First-principles data

4H-silicon carbide, As_Si-Cl_C, 4H polytype, charge +1, spin 1/2, on the hexagonal site of C and the hexagonal site of Si, about Cs symmetry, nucleus: C with 4 Si at 1.88 to 1.89 Å, 4.4 Å from the atom with the most spin by HSE -> ¹³C hyperfine tensor eigenvalue with the smallest absolute value 21.8 MHz, intermediate-magnitude principal value of the ¹³C hyperfine tensor 21.8 MHz, A(¹³C) principal value (largest in magnitude) 26.0 MHz, core-polarization contribution to the ¹³C isotropic hyperfine coupling constant -0.92 MHz
cubic carbon (Fd-3m), Al_C-V_C, charge -1, spin 1, about D3d symmetry, nucleus: C with 4 C at 1.51 to 1.55 Å, 1.51 Å from the atom with the most spin, mean of 12 alike by HSE -> ¹³C hyperfine tensor eigenvalue with the smallest absolute value -1.59 MHz, intermediate-magnitude principal value of the ¹³C hyperfine tensor -3.70 MHz, A(¹³C) principal value (largest in magnitude) -4.55 MHz, core-polarization contribution to the ¹³C isotropic hyperfine coupling constant -0.43 MHz